DFT results

GGA-PBEsol predicts that the (11-20) surface of Ba2RhNi2 (space group R-3m) (6.3 Å film) has a theoretical Eg of 0.00 eV.
Stillinger-Weber (force field) gives Cd2ZnS2Se (space group Cmc21, orthorhombic) a compression modulus of 66 GPa.
HSE12 predicts that a neutral vacancy on the O sublattice in a sheet of ScOBr (24-atom cell) has a conduction band minimum below the vacuum level of 3.35 eV.
MS1 predicts that the (0001) surface of hexagonal LaH3O3 (space group P63/m) (5.7 Å film) has a theoretical Eg of 4.46 eV.
GGA-PBEsol gives a thin film exposing the (11-20) face of BaSrCuGe (about 9 Å thick (on the ordered crystal's own axes), with Ca for the outermost Ba) an average nearest-neighbour interatomic distance of 2.717 Å, a distance between the outermost atomic planes of 6.432 Å and a dNN between a substituted site and the rest of the film of 2.947 Å.
PET-OMat-S (machine-learned potential) gives a neutral Kr interstitial in Zr2S (space group P63/mmc) (24-atom cell, S-rich) a formation enthalpy of 2.96 eV.
HSE gives the (110) face of ZrTaC (space group C2/m, monoclinic) (6.1 Å film) (remark: doubtful: it includes the strain energy of another functional's geometry) a surface energy of 2.96 J/m2.
r²SCAN gives the (110) face of La4As2TeS (space group Imma, orthorhombic) (15.3 Å film) a surface energy of 0.57 J/m2.
r²SCAN gives TiCoSi4 (space group R-3m, rhombohedral) a ΔEf of -0.38 eV atom⁻¹.
DD-r²SCANH gives monoclinic Ag2CO3 a theoretical largest gap near EF of 2.767 eV and a theoretical HOMO-LUMO gap of 2.767 eV. When Ag2CO3 (P21/m) is measured, the band gap is 2.5 eV (monoclinic).
vdW-DF-cx predicts that IrPdNi4Ge4Si2 (space group I4mm, tetragonal) has a DOS within ~0.4 eV of EF of 0.488 states/eV per atom and an energy relative to the composition-weighted average of PdNi2Ge2Si and IrNi2Ge2Si in their P4mm forms of -3.803 meV per atom.
HISS+SOC gives the (110) surface of CdSiN2 (space group I-42d) (6.7 Å film) a conduction band minimum below the vacuum level of 3.36 eV.
HSE gives the (110) face of Sr3PbTe4 (space group P4/mmm, tetragonal) (13.1 Å film) a surface energy of 0.25 J/m2.
HISS predicts that the (100) surface of Zr2AuGe2 (space group P4/mbm) (10.2 Å film) has a theoretical Eg of 0.00 eV.
r²SCAN gives a neutral Pd vacancy (site 1 of 4) in MgFe2Pd9 (space group P4/mmm) (48-atom cell, from the pure elements) a formation enthalpy of 1.45 eV.
r²SCAN predicts that the (10-11) face of HfFe6Sn6 (space group P6/mmm, hexagonal) (12.2 Å film) (remark: not the ground state) has a surface energy of 1.02 J/m2.
r²SCAN+SOC predicts that the (010) face of InGaP2 (space group Cm, monoclinic) (10.0 Å film) has a theoretical Eg of 1.34 eV. As measured, InGaP2 (phase not stated) has a band gap of 1.83 eV (p-type).
HSE predicts that a neutral vacancy on the Cu sublattice (next to 4 Ag, 6 Cu and 2 Ti) in Ti3AgCu4 (space group Pmm2, orthorhombic) (32-atom cell) has a DOS within ~0.4 eV of EF of 0.580 states/eV per atom.
r²SCAN predicts that the (001) face of HfPdSi (space group Pnma, orthorhombic) (11.3 Å film) has a surface energy of 2.53 J/m2.
SCAN+rVV10 predicts that the (010) face of Ba2AuCu (space group Amm2, orthorhombic) (11.3 Å film) (remark: doubtful: it includes the strain energy of another functional's geometry) has a surface energy of 0.70 J/m2.
HSE predicts that PdGe3P2 (space group P1) has a ΔEf of -0.23 eV atom⁻¹.
r²SCAN gives a (110) film of LaYRuCu (about 7 Å thick, with Au for the outermost Cu) a work function φ of 3.20 eV.
HSE predicts that a (010) film of Ga3Al2NP4 (about 8 Å thick (on the ordered crystal's own axes), with As for the outermost P) has a theoretical direct band gap of 2.292 eV.
GGA-PBEsol gives IrPt4Ni7 (space group P-3m1) a compression modulus of 255 GPa.
DFT-LDA predicts that a sheet of SnPS3 (space group R-3) (3 layers) has an ionization energy of 5.91 eV.
GGA-PBEsol predicts that Al substituting for Si (site 5 of 5) in Sn5Ge2Si5 (space group P3m1, trigonal) (1 in 15) has a DOS within ~0.4 eV of EF of 0.094 states/eV per atom.
sX-LDA predicts that CdZnSi2As4 (space group I-4, tetragonal) has a volume per atom of 22.0 Å3/atom.
PET-OMAD-S+D3(BJ) (machine-learned potential) predicts that Ge substituting for As (site 1 of 2) in Ga4As3Bi (space group C2, monoclinic) (1 in 18) has a ΔE_sub of 0.53 eV.
r²SCAN gives Mo substituting for Ti (site 1 of 2) in Ti4SnC2Se (space group P-6m2, hexagonal) (1 in 16) a cell length a of 3.223 Å, a cell length c of 12.63 Å, a mean distance between the dopant and its 3 nearest neighbours of 2.158 Å and a ΔV_atom/V_atom of 0.192 %.
r²SCAN predicts that a neutral vacancy on the Nb sublattice (next to 1 Ge, 4 Nb, 4 Ni and 4 Si) in Nb2Ni2GeSi (space group P4mm, tetragonal) (24-atom cell) has a mean outward NN displacement Δr around the defect of -0.020 Å and a largest displacement magnitude among host-lattice atoms of 0.143 Å.
optB86b-vdW gives Sn substituting for As in Ti4AuAsN2 (space group P-6m2, hexagonal) (1 in 4) (remark: doubtful: it includes the strain energy of another functional's geometry) a ΔE_sub of 1.52 eV.
r²SCAN+D3(BJ) predicts that Ag substituting for Ga in wolframite-type GaTaO4 (space group P2/c) (1 in 4) has a ΔE_sub of 6.26 eV.